a freestanding ZrO2 membrane with (101) faces and 8 cation layers, derived from the polar oIII polymorph (Pca2_1) (polar along c, each face carrying 1 HF per 37 Å² surface cell) was studied in LDA on r2SCAN+rVV10 geometries (remark: not checked against measurements), where its parent bulk phase energy with the monoclinic (P21/c) bulk set to zero equals 40.1 meV per cation.
an unsupported 8-cation-layer Hf0.5Zr0.5O2 (100) slab cleaved from the tetragonal P42/nmc phase (alternating Hf/Zr planes, coverage of 1 O_ads (peroxo) per 37 Å² per side, indexed to a 3.6 × 3.6 × 5.2 Å cell) was studied in r2SCAN+rVV10 (remark: not checked against measurements), where its parent bulk phase energy with the monoclinic (P21/c) bulk set to zero equals 94.5 meV per cation.
an unsupported 8-cation-layer HfO2 (101) slab cleaved from the tetragonal P42/nmc phase (indexed in a 3.6 × 3.6 × 5.2 Å basis, double-sided H2O adsorption, 4 per side per 45 Å² cell) was studied in one-shot HSE06 on r2SCAN+rVV10 orbitals and geometries (remark: not checked against measurements), where its parent bulk phase energy with the monoclinic (P21/c) bulk set to zero equals 155.5 meV per cation.